Simulation summary

[HISS] Sn2Pb2CGe3 in Pmm2: DOS near EF (about ±0.2 eV) = 0.079 states/eV per atom
[PBEsol] RbBrF6 in R-3m, biaxially strained by +1.5% in the (10-10) plane: average volume per atom = 17.3 Å³/atom
[r2SCAN] Sn2Si3C4Ge in I-4m2 (remark: without LO-TO splitting): highest-frequency Γ mode without LO–TO splitting = 725 cm⁻¹
[DSH] K2Li2PtO4 in C2/m, uniaxial [001] strain of -0.5%: calculated smallest valence-to-conduction band gap at the same k-point = 5.013 eV
[r2SCAN] IrSbP in P21/c: unit-cell parameter a = 6.245 Å, b = 6.191 Å, lattice constant c = 6.264 Å, density ρ = 10.23 g/cm3, mean distance to the closest neighbouring atom = 2.421 Å, ∠(a, c) of the conventional cell = 112.4 deg
[PBEsol] AlPSSe3 in P1: incompressibility = 22 GPa
[r2SCAN] TiIrPtAu in Pmmm: density ρ = 17.17 g/cm3, mean distance to the closest neighbouring atom = 2.741 Å, unit-cell parameter a = 3.808 Å, b = 3.944 Å, lattice constant c = 4.069 Å, average of the 12 shortest interatomic distances from the Au site = 2.787 Å
[PBEsol] Hf2RhAu in P4/mmm, keeping the Hf2RhZn lattice: DOS near EF (about ±0.2 eV) = 0.895 states/eV per atom, mean Fermi speed = 4.787 10⁵ m/s
[HSE12+SOC] Ge2ScSbSe5 in R3m (remark: doubtful: the gap is so narrow that the bands may be crossed or inverted): calculated smallest valence-to-conduction band gap at the same k-point = 0.129 eV
[HSE06] Hg4S2SeTe in Cm, keeping the Pb4S2SeTe lattice: calculated electronic band gap = 0.00 eV
[HSE06+D3(BJ)] Hg3SbAs2P3 in Cm: calculated electronic band gap = 0.50 eV
[r2SCAN] Co4P4SeS3 in R3, biaxially strained by +2.4% in the (10-10) plane: calculated electronic band gap = 1.10 eV
[r2SCAN+D3(BJ)-ATM] K2MoOF5 in I4mm: net magnetic moment μ = 0.11 μB/atom
[HSE06] 3R-CuInO2, +3.6% shear deformation between [11-20] and [1-100]: mean distance to the closest neighbouring atom = 1.919 Å, min. O–1NN distance = 1.838 Å, longest center-to-vertex distance in the O coordination polyhedron = 1.838 Å
[MACE-MPA-0 (machine-learned potential)] Ti4WRu3 in P4/mmm: average volume per atom = 14.9 Å³/atom
[PBEsol] NbTaAl in Imma: average volume per atom = 17.3 Å³/atom
[optB86b-vdW] Al4BP5 in R3m: calculated smallest valence-to-conduction band gap at the same k-point = 1.151 eV
[r2SCAN] Zr2TiAu in P4/mmm, +1.6% biaxial strain in the (100) plane: lowest optical phonon frequency at Γ (imaginary shown as negative) = 83.72 cm⁻¹
[LDA] WSi in P213: ΔHf = -0.25 eV/atom
[r2SCAN+D3(BJ)-ATM] SrCu3O4 in Cmmm: largest local magnetic moment (spin contribution) = 0.573 Bohr magnetons
[MACE-MPA-0 (machine-learned potential)] Ga7PSb6 in I-4m2: lowest optical phonon frequency at Γ (imaginary shown as negative) = 37.73 cm⁻¹
[AM05] RbAgC2 in P4/mmm: εs = 6.2
[TPSS] SnSi7 in P-4m2, biaxially strained by -0.5% in the (001) plane: calculated smallest valence-to-conduction band gap at the same k-point = 0.401 eV
[PBEsol] PdMn3B2 in Fmm2 (remark: without LO-TO splitting): highest-frequency Γ mode without LO–TO splitting = 554 cm⁻¹